Calculations on the (112) surface of α-WB in I41/amd (slab: large) with r2SCAN yield an adsorption energy of H by r2SCAN of -0.21 eV. With r2SCAN, we obtain for the TiNiCu(110) surface in P4/nmm (slab: large) an adsorption energy of H by r2SCAN of -0.88 eV. Calculations on the L21 Ni2MnSn(110) surface with r2SCAN yield an adsorption energy of H by r2SCAN of -0.669 eV, an adsorption energy of CO by r2SCAN of -1.64 eV and an adsorption energy of H less that of CO by r2SCAN of 0.97 eV. Calculations on the TiMo2C2(131) surface in C2/c with r2SCAN yield an adsorption energy of H by r2SCAN of -1.00 eV, an adsorption energy of OH by r2SCAN of -1.091 eV and an adsorption energy of H less that of OH by r2SCAN of 0.09 eV. Calculations on the (010) surface of Ba2Pd3 in Cmce with r2SCAN yield an adsorption energy of H by r2SCAN of -0.55 eV, an adsorption energy of O by r2SCAN of -1.73 eV and an adsorption energy of H less that of O by r2SCAN of 1.18 eV. With r2SCAN, we obtain for the Gd2Ni2Zn(001) surface in P4/mbm (slab: large) an adsorption energy of H by r2SCAN of -0.85 eV, an adsorption energy of S by r2SCAN of -3.82 eV and an adsorption energy of H less that of S by r2SCAN of 2.97 eV. With r2SCAN, we obtain for the (100) surface of GaMoO2 in P2/c an adsorption energy of H by r2SCAN of -0.21 eV, an adsorption energy of OH by r2SCAN of -0.807 eV and an adsorption energy of H less that of OH by r2SCAN of 0.60 eV. With r2SCAN, we obtain for NiAs-type PtSb in P6_3/mmc an adsorption energy of H by r2SCAN of -0.09 eV. With r2SCAN, we obtain for the (11-22) surface of Zr5Si3N in P63/mcm an adsorption energy of H by r2SCAN of -1.23 eV. With r2SCAN, we obtain for the FeCo4Ni8(311) surface in C2/m an adsorption energy of H by r2SCAN of -0.585 eV, an adsorption energy of CO by r2SCAN of -1.84 eV and an adsorption energy of H less that of CO by r2SCAN of 1.26 eV. Calculations on the Nb5B6(131) surface in Cmmm with r2SCAN yield an adsorption energy of H by r2SCAN of -0.66 eV. With r2SCAN, we obtain for the iridium(VI) oxide(11-20) surface in R-3c an adsorption energy of H by r2SCAN of -1.46 eV. Calculations on the zinc-blende gallium bismide(110) surface with r2SCAN yield an adsorption energy of H by r2SCAN of 0.59 eV. Calculations on the ZrMoN(001) surface in P4/nmm with r2SCAN yield an adsorption energy of H by r2SCAN of 0.484 eV. With r2SCAN, we obtain for the YGa6(201) surface in P4/nbm an adsorption energy of H by r2SCAN of -0.12 eV, an adsorption energy of S by r2SCAN of -1.42 eV and an adsorption energy of H less that of S by r2SCAN of 1.29 eV. Calculations on the L12 Ag3Au(111) surface in Pm-3m (slab: large) with r2SCAN yield an adsorption energy of H by r2SCAN of 0.168 eV.